The (0001) surface of V2Au3N in P-3m1 was studied in r2SCAN, where its surface energy equals 0.94 J m⁻².
Within r2SCAN, scheelite strontium tungsten oxide in I41/a is found to have an average volume per atom of 14.7 A^3/atom.
Within r2SCAN, caesium hexafluorotantalate in R-3 is found to have an ion-clamped dielectric constant (r²SCAN) of 2.14.
Li2EuHfF8 in I-4 was studied in harmonic phonons (r2SCAN, with PBEsol+U's Born charges), where its DFT-r2SCAN zero point energy equals 53.2 meV/atom, its phonon cutoff frequency from r2SCAN equals 570 cm^-1, its lowest phonon frequency at cell-doubling wave vectors from r2SCAN (negative values denote imaginary modes) equals 39 cm^-1, its r2SCAN ratio of the top to the bottom of the first phonon gap (1 if gapless) equals 1.02, its r2SCAN rms vibrational amplitude of Li per Cartesian direction at 0 K equals 0.0839 Å and its average vibrational frequency of Li (r2SCAN) equals 386 cm^-1.